Simulation summary

r²SCAN+U run on MoNi2O6 in P-3 finished: volume = 13.0 Å³ per atom
hybrid DFT (HSE06) run on Na2CuO2 in Cmc21 finished: volume = 12.2 Å³ per atom
DFT (r2SCAN) run on In2O6Ru in P321 finished: volume = 12.1 Å³ per atom
DFT (r2SCAN) run on N2TiY in P4/nmm finished: volume = 13.2 Å³ per atom
r²SCAN+rVV10 run on Mn3MoNbP5 in P63mc finished: volume = 14.3 Å³ per atom
DFT (r2SCAN) run on Ti2VCN2 in Immm finished: volume = 9.5 Å³ per atom
DFT (r2SCAN) run on As3Cu12S16V in R3c finished: volume = 18.1 Å³ per atom
DFT (r2SCAN) run on Mg2InC in Cmmm finished: volume = 18.1 Å³ per atom
hybrid DFT (HSE06) run on Cd2MgTe4Zn in I-42m finished: volume = 33.4 Å³ per atom
r²SCAN+rVV10 run on Au3P3V2 in Pmmn finished: volume = 15.2 Å³ per atom
r²SCAN+rVV10 run on F8IY in P-1 finished: volume = 14.2 Å³ per atom
r²SCAN+rVV10 run on AuSb3Ti2Zn in P3m1 finished: volume = 21.6 Å³ per atom
r²SCAN+rVV10 run on MoTe in R-3 finished: volume = 26.6 Å³ per atom
DFT (r2SCAN) run on Ge3N4Y2 in Imm2 finished: volume = 14.5 Å³ per atom
DFT (r2SCAN) run on Ga4MnPd in P42/mmc finished: volume = 16.3 Å³ per atom
DFT (r2SCAN) run on InMo2Ti in F-43m finished: volume = 16.8 Å³ per atom
DFT (r2SCAN) run on BeC2CaO6 in C2221 finished: volume = 13.2 Å³ per atom
vdW-DF-cx run on Ge6AsTe6Br3 in R3m finished: volume = 31.3 Å³ per atom
DFT (r2SCAN) run on ScW4B in Pmmn finished: volume = 15.4 Å³ per atom
r²SCAN+rVV10 run on As6Ge3S in C2/m finished: volume = 24.4 Å³ per atom
DFT (r2SCAN) run on Hf3N5Ti in C2/m finished: volume = 11.3 Å³ per atom
DFT (r2SCAN) run on Fe2LiNbP2 in P4/nmm finished: volume = 13.5 Å³ per atom
r²SCAN+rVV10 run on Mg2O6PY in P-1 finished: volume = 11.9 Å³ per atom
DFT (r2SCAN) run on CCrFeMn in Pna21 finished: volume = 9.9 Å³ per atom